First-principles data

formula; space group; case; method; remark; anisotropic hyperfine constant b of ⁵³Cr (A∥ = a + 2b) [MHz]
monoclinic indium gallium zinc oxide (InGaZnO4); P2/m, No. 10; Cr substituting for Ga, Ga and Zn ordered in rows, charge +2, spin 1/2, about Cs symmetry, nucleus: Cr with 5 O at 1.63 to 2.15 Å, part of the defect and with the most spin; r²SCAN on HSE06 geometries; "transition-metal guests' couplings missed their lab check; the orbital term is left out, and may be large; in a test radical the isotropic part was over 25% off the all-electron value"; 24.5